First-principles data

At the DD-r2SCAN level, Ge on Si's site next to Pt on Si's site in diamond cubic Si (Fd-3m) (net spin 0 μB at charge +2 and 1 μB at charge +1) (remark: the pair isn't bound at some charges) shows a (+1/+2) level relative to the valence band maximum of 0.08 eV and a (+1/+2) level's depth below the conduction band minimum of 1.07 eV. According to HISS, Si replacing Hf next to a vacancy on the O sublattice in baddeleyite-type HfO₂ (O site, CN = 3 (Hf), d_avg = 2.08 Å, M = 0 μB (q = 0), 1 μB (q = -1)) (remark: this method missed its lab check) has a (−1/0) level relative to the valence band maximum of 5.21 eV and a (−1/0) level's depth below the conduction band minimum of 1.37 eV. At the HISS level, Sb replacing Hf in ordered Hf₀.₅Zr₀.₅O₂ (Pc, #7) (total magnetic moment 1 μB for q = -2 and 0 μB for q = -3, metastable configuration at q = -3) (remark: one charge is never the lowest (negative U); the same atoms are lower as another defect; this method missed its lab check) shows a (−3/−2) level relative to the valence band maximum of 5.63 eV and a (−3/−2) level's depth below the conduction band minimum of 0.86 eV. At the DD-r2SCAN level, Ir replacing Ga in wurtzite GaN (ground-state structure at each charge state q) (remark: not checked against measurements) shows a (0/+1) level relative to the valence band maximum of 2.11 eV, a pressure coefficient of the (+1/0) transition level relative to the valence band maximum of 5 meV/GPa and a d(E_C − E_T)/dp, +1/0 level of 33 meV/GPa. At the r²SCAN level, Zr replacing Al in corundum (Al₂O₃) (total magnetic moment 0 μB for q = +1 and 1 μB for q = 0) (remark: this method missed its lab check) shows a (0/+1) level relative to the valence band maximum of 5.41 eV and a (0/+1) level's depth below the conduction band minimum of 1.74 eV.